We ran transition-state theory on HSE06-D3(BJ)//r²SCAN+rVV10 on the reaction O-H* + Hf(NMe2)4 → O-Hf(NMe2)3* + HNMe2 (Hf(NMe2)4 = tetrakis(dimethylamido)hafnium) at a full inhibitor layer of butyltrihydroxysilane (bound by Si(nBu)(OH)3 + OH* → SiC4H11O3* + H2O; 4.2 per nm²), less one molecule per cell, on non-crystalline HfO<sub>2</sub> with 6.7 surface OH groups per square nanometer (lateral cell area 1.19 nm², under 10 Pa of gas) (remark: not checked against measurements; one patch of a glass that a learned potential made; the inhibitors move aside, over an unknown barrier; the reference layer relaxed to a lower form; with estimated vibrations) and found that its common logarithm of the net per-site reaction rate in s⁻¹ at 150 °C, competition from other reactions ignored is -32.9, its common logarithm of the net per-site reaction rate in s⁻¹ at 250 °C, competition from other reactions ignored is -27.7 and its common logarithm of the net per-site reaction rate in s⁻¹ at 350 °C, competition from other reactions ignored is -24.1. When the reaction Ru(EtCp)2 → C14H17Ru* + H* (by C-H scission, on the surface's metal atoms; Ru(EtCp)2 = bis(ethylcyclopentadienyl)ruthenium) at a full inhibitor layer of (dimethylamino)dimethyl(octyl)silane (bound by SiMe2(nOct)(NMe2) → SiC12H28N* + ½ H2; 1.1 per nm²) on clean (100) surface of TiN (lateral cell area 1.78 nm², under 10 Pa of gas) is calculated with transition-state theory on r²SCAN+rVV10 (remark: not checked against measurements; assumes that the H is carried off; its electronic state is in doubt; with estimated vibrations), the common logarithm of the net per-site reaction rate in s⁻¹ at 150 °C, competition from other reactions ignored is -12.9, the common logarithm of the net per-site reaction rate in s⁻¹ at 250 °C, competition from other reactions ignored is -10.6 and the common logarithm of the net per-site reaction rate in s⁻¹ at 350 °C, competition from other reactions ignored is -9.0. We ran transition-state theory on rev-vdW-DF2//r²SCAN+rVV10 on the reaction O-H* + Mn(iPr-amd)2 → O-Mn(iPr-amd)* + HiPr-amd (Mn(iPr-amd)2 = bis(N,N'-diisopropylacetamidinato)manganese) at a full inhibitor layer of (dimethylamino)trimethylsilane (bound by SiMe3(NMe2) + H* → SiC3H9* + C2H7N; 0.7 per nm²) on methylated amorphous SiO<sub>2</sub> with 2.8 Si-CH<sub>3</sub>/nm² and 1.4 OH/nm² (model of SiOCH) (lateral cell area 1.45 nm², under 10 Pa of gas) (remark: not checked against measurements; one patch of a glass that a learned potential made; the slab may have a lower form; with estimated vibrations) and found that its −k<sub>B</sub> d ln k<sub>des</sub>/d(1/T) of the gaseous product at 250 °C is 1.44 eV and its log10(k<sub>des</sub>/s⁻¹) of the gaseous product at 250 °C is 5.9. When the reaction [C4H9S]* + Hf(NMe2)4 → NMe2* + [C4H9S]Hf(NMe2)3 (Hf(NMe2)4 = tetrakis(dimethylamido)hafnium) at a full inhibitor layer of butanethiol (bound by BuSH → C4H9S* + ½ H2; 5.3 per nm²), less one molecule per cell, on (2×1)-O/W(110) with 1/2 ML of O at 3-fold sites (lateral cell area 1.70 nm², under 10 Pa of gas) is calculated with transition-state theory on r²SCAN+rVV10 (remark: not checked against measurements; from a constrained structure, not a true saddle; the reference layer relaxed to a lower form; with estimated vibrations), the lg(A/s⁻¹) for the forward reaction of the adsorbed reactant, T = 250 °C is 8.1 and the log10 of the first-order rate constant for reaction of the adsorbed species, in s⁻¹, at 250 °C is -20.3. We ran rev-vdW-DF2//r²SCAN+rVV10 on tricarbonyl(trimethylenemethane)ruthenium adsorbed on a full inhibitor layer of phenylphosphonic acid (bound by PhPO3H2 → PC6H6O3* + ½ H2; 1.9 per nm²) on clean ruthenium (0001) surface (1.57 nm² supercell) (remark: not checked against measurements) and found that its energy change on adsorption of the intact molecule (negative if bound) is -0.55 eV.